Simulation summary

## monoclinic Ge<sub>2</sub>Sb<sub>2</sub>Se<sub>2</sub>TeS<sub>2</sub> (space group Cm)
HSEsol results
remark: doubtful: it includes the strain energy of another functional's geometry
formation energy referenced to the Cm phases of Ge<sub>2</sub>Sb<sub>2</sub>Se<sub>2</sub>Te<sub>3</sub> and Ge<sub>2</sub>Sb<sub>2</sub>Se<sub>2</sub>S<sub>3</sub>: 29.32 meV atom⁻¹